{"formula": "NaMoO₃(OH)·H₂O", "sg": "P2₁, No. 4", "xc": "r2SCAN+rVV10", "calculated density [g/cm^3]": 3.31, "decomposition energy ΔEd (compound minus competing phases) [meV atom⁻¹]": 52, "cohesive energy [eV per atom]": 4.49}
{"formula": "MoTc3Al2B4", "sg": "Amm2", "xc": "r²SCAN", "calculated density [g/cm^3]": 7.64, "decomposition energy ΔEd (compound minus competing phases) [meV atom⁻¹]": -3, "cohesive energy [eV per atom]": 6.15, "electronic DOS g(EF) [per eV per atom]": 0.27}
{"formula": "NaZn₂InS₄", "sg": "R3̄m, No. 166", "xc": "r²SCAN", "calculated density [g/cm^3]": 4.03, "decomposition energy ΔEd (compound minus competing phases) [meV atom⁻¹]": 28}
{"formula": "CsAu₂PS₄", "sg": "C2, No. 5", "xc": "r2SCAN+rVV10", "calculated density [g/cm^3]": 5.59, "cohesive energy [eV per atom]": 3.57}
{"formula": "Na₆BiTeF", "sg": "I4mm, No. 107", "xc": "r²SCAN", "calculated density [g/cm^3]": 3.79, "cohesive energy [eV per atom]": 2.53}
{"formula": "RbGeBrF₃", "sg": "Cm, No. 8", "xc": "r²SCAN", "calculated density [g/cm^3]": 3.75, "decomposition energy ΔEd (compound minus competing phases) [meV atom⁻¹]": 42, "cohesive energy [eV per atom]": 3.79}
{"formula": "Cs₂TlBiBr₆", "sg": "P4/m, No. 83", "xc": "r2SCAN+rVV10", "calculated density [g/cm^3]": 4.79, "decomposition energy ΔEd (compound minus competing phases) [meV atom⁻¹]": 71, "cohesive energy [eV per atom]": 2.86, "electronic DOS g(EF) [per eV per atom]": 0.12}
{"formula": "LuOI", "sg": "Pmmn, No. 59", "xc": "r2SCAN+D4", "calculated density [g/cm^3]": 6.83, "decomposition energy ΔEd (compound minus competing phases) [meV atom⁻¹]": 48}